First-principles data

Formula; Symmetry; Theory; Result
ScNbAs; Pnma; r²SCAN; "absorption of a small sphere in water (400 to 700 nm) 13 μm²/μm³; absorption of a small sphere in water (700 to 1350 nm) 4.5 μm²/μm³"
CrNi14Si; P4/mmm; r²SCAN; "magnetisation 0.33 T; spin polarisation at Fermi level -73 %"
Sc6AsP2S3; C2/m; r²SCAN; "permittivity at 633 nm (ε1) 4.9; permittivity at 633 nm (ε2) 4.2"
Cs2CdP2O7; Pnma; r²SCAN; "mean Bader charge (Cs) 0.90 e; mean Bader charge (Cd) 1.42 e; mean Bader charge (P) 3.85 e; mean Bader charge (O) -1.56 e"